Task: estimate the PBEsol result for N substituting for S (site 2 of 2) in Ca2Y3S6 [C2/m] (1 in 18).
Answer: density of states within about 0.4 eV of the Fermi level 0.185 states/eV per atom

Q: What does AM05 give for a S<sub>C</sub> center (next to 2 Hf, 3 Ta and 1 V) in HfTa<sub>4</sub>VC<sub>4</sub> [P2/m] (substituted fraction x = 1/16)?
A: The density of states within about 0.4 eV of the Fermi level is 0.372 states/eV per atom.

Task: estimate the PBEsol result for Pd<sub>2</sub>MnTe<sub>4</sub> [I4<sub>1</sub>/amd].
Answer: density of states within about 0.4 eV of the Fermi level 0.658 states/eV per atom, spin polarisation near the Fermi level -11.80 % and largest spin moment on one atom 3.023 μB

Q: What does OFR2 give for a neutral Mo vacancy in Mo6SnSe8 [R-3] (30-atom cell)?
A: The density of states within about 0.4 eV of the Fermi level is 0.472 states/eV per atom.

Q: What does PBEsol give for a V<sub>Ag</sub><sup>0</sup> center (site 2 of 2) in RbAgBr<sub>3</sub> [I4/m] (30-atom simulation cell)?
A: The density of states within about 0.4 eV of the Fermi level is 0.360 states/eV per atom.

Task: estimate the r2SCAN+D3(BJ) result for Zr<sub>3</sub>SeTe<sub>5</sub> [P3m1].
Answer: density of states within about 0.4 eV of the Fermi level 0.218 states/eV per atom

Q: What does LDA give for Sn substituting for P (site 2 of 2) in In5P3As2 [C2/m] (1 in 9)?
A: The density of states within about 0.4 eV of the Fermi level is 0.467 states/eV per atom.

Task: estimate the HSE06 result for TaPd<sub>6</sub>Bi [P4/mmm].
Answer: density of states within about 0.4 eV of the Fermi level 0.436 states/eV per atom

Task: estimate the HSE06 result for Pb substituting for Ru (site 2 of 3) in BiRu3O6 [R3] (1 in 9).
Answer: density of states within about 0.4 eV of the Fermi level 0.351 states/eV per atom

Task: estimate the HSE12s result for NbCo<sub>4</sub>Al [F-43m].
Answer: density of states within about 0.4 eV of the Fermi level 0.150 states/eV per atom, spin polarisation near the Fermi level 15.43 % and largest spin moment on one atom 2.256 μB

Q: What does HSE06 give for an Al<sub>Ge</sub> center (site 7 of 7) in ordered Sn<sub>0.125</sub>Ge<sub>0.875</sub> [Imm2] (substituted fraction x = 1/28)?
A: The density of states within about 0.4 eV of the Fermi level is 0.105 states/eV per atom.

Q: What does PBEsol give for a Si<sub>Ga</sub> center (site 1 of 3) in ordered LaIn<sub>0.5</sub>Ga<sub>2</sub>Al<sub>1.5</sub> [P-4m2] (substituted fraction x = 1/12) (remark: doubtful: it relaxed to a cell whose proportions differ from the given one's by over 8%)?
A: The density of states within about 0.4 eV of the Fermi level is 0.486 states/eV per atom.